First-principles data

According to WC, the (001) face of KNaSe [Pnma, orthorhombic] (8.8 Å film) (remark: doubtful: it includes the strain energy of another functional's geometry) has a surface energy σ of 0.31 J/m2.